{"compound": "AlB₂N₃(1 0 0) surface", "space_group": "#119", "system": "film thickness 8.1 Å", "method": "r²SCAN", "remark": "doubtful: it includes the strain energy of another functional's geometry", "surface energy [J/m²]": 2.2}
{"compound": "sodium lithium niobium oxide NaLiNb₂O₆", "space_group": "#146", "method": "HSE06@PBE", "calculated widest gap near the Fermi level [eV]": 5.134, "calculated gap between filled and empty levels [eV]": 5.134}